Simulation summary

[r2SCAN] C5Ti3V3 (Cm): calculated density = 5.19 g/cm³, energy relative to competing phases = 1 meV per atom, cohesive energy (E_coh) = 6.84 eV/atom, DOS at EF = 0.45 per eV per atom
[r²SCAN+rVV10] Ta2NbTe2 (I4/mmm): calculated density = 10.50 g/cm³, energy relative to competing phases = 47 meV per atom, cohesive energy (E_coh) = 6.01 eV/atom, DOS at EF = 0.49 per eV per atom
[r²SCAN+rVV10] (NH4)2Cd(NH3)2(C2O4)Cl2 (P2/c): calculated density = 2.24 g/cm³, energy relative to competing phases = 26 meV per atom, cohesive energy (E_coh) = 3.84 eV/atom
[r²SCAN+rVV10] platinum dibismuthide (PtBi2) (I4/mmm): calculated density = 13.66 g/cm³, cohesive energy (E_coh) = 3.81 eV/atom, DOS at EF = 0.46 per eV per atom [experiment: PtBi2 (pyrite, Pa-3): density 13.526 g/cm³ (298 K)]
[r2SCAN] PaCoC (P42/mmc): calculated density = 11.05 g/cm³, cohesive energy (E_coh) = 6.48 eV/atom, DOS at EF = 0.741 per eV per atom
[r2SCAN] Ta3In2C2 (P-3m1): calculated density = 12.14 g/cm³, cohesive energy (E_coh) = 6.74 eV/atom, DOS at EF = 0.36 per eV per atom
[r²SCAN+rVV10] Cs2Hg2I4Br2·H2O (Pc): calculated density = 5.20 g/cm³, energy relative to competing phases = 1 meV per atom, cohesive energy (E_coh) = 2.51 eV/atom
[r2SCAN] Ca24O32PoSn3 (Pm-3m): calculated density = 3.88 g/cm³, energy relative to competing phases = 18 meV per atom, cohesive energy (E_coh) = 5.48 eV/atom
[r2SCAN] LiGeTaWO8 (P-421m): calculated density = 7.35 g/cm³, energy relative to competing phases = 22 meV per atom, cohesive energy (E_coh) = 6.11 eV/atom
[r2SCAN] Zn2(CO3)(OH)2 (P2_1/c): calculated density = 4.18 g/cm³, energy relative to competing phases = 0 meV per atom, cohesive energy (E_coh) = 4.38 eV/atom
[r2SCAN] Ag3Ge2NaO6 (C2/m): calculated density = 6.71 g/cm³, energy relative to competing phases = -23 meV per atom, cohesive energy (E_coh) = 4.14 eV/atom
[r²SCAN+rVV10] As3GeNi4 (P6_3/mmc): calculated density = 8.00 g/cm³, energy relative to competing phases = 7 meV per atom, cohesive energy (E_coh) = 4.41 eV/atom, DOS at EF = 0.44 per eV per atom
[HSE06] SrCeGd11Cu3O24 (P1): calculated density = 7.58 g/cm³, energy relative to competing phases = 61 meV per atom
[r²SCANh] Ag15BiAl16Te8S24 (P1), no spin: calculated density = 4.47 g/cm³
[r²SCAN+rVV10] AsBeNa (P6_3/mmc): calculated density = 3.21 g/cm³, energy relative to competing phases = -115 meV per atom, cohesive energy (E_coh) = 3.22 eV/atom [experiment: density 3.16 g/cm³ (Ni2In type, directly measured density)]
[r2SCAN] C2HfZr (P4/mmm): calculated density = 9.54 g/cm³, energy relative to competing phases = 5 meV per atom, cohesive energy (E_coh) = 7.88 eV/atom, DOS at EF = 0.12 per eV per atom